Simulation summary

Compound; System; Functional; Remark; Zn 2p3/2 core-electron binding energy (CEBE) from the adsorbate-free substrate's vacuum level on a scale anchored to one measured line [eV]
hydroxylated (0001) surface of wurtzite ZnO with 5.6 bridging OH groups per nm²; "surface Zn atom (bonded to 3 O, and to N of the adsorbate; 0.7 Å below the adsorbate-free surface's top heavy atom) beside the adsorbed product of the step O-H* + Zr(NMe2)4 → O-Zr(NMe2)3* + HNMe2, adsorbed at an areal density of 0.92/nm²"; HSE06 ΔSCF on r2SCAN+rVV10 geometries; "its lab check passed, but had no case like this; the slab has an unscreened polarization field; the slab's own field lowers the top's lines by roughly 0.2 eV against the substrate's; its calibration, in a metal, may not carry over; the product may have lower forms"; 1024.10
bare amorphous InGaZnO4; "surface Zn atom (bonded to 4 O; 1.8 Å below the adsorbate-free surface's top heavy atom) beside intact adsorbed RuCp2, coverage 0.86 per nm²"; r2SCAN ΔSCF on r2SCAN+rVV10 geometries; "its lab check passed, but had no case like this; one small patch, and a learned potential made the glass; its calibration, in a metal, may not carry over; a bond of the surface opens"; 1027.46